Simulation summary

r2SCAN+rVV10 predicts that 1T-HfSe2 monolayer, free-standing, with one top-side Se point vacancy and one Y atom (adsorbed from below) (remark: the spin state depends on the k-mesh) has a Hirshfeld moment of Y of 0.17 μB and a net spin moment of 3 μB.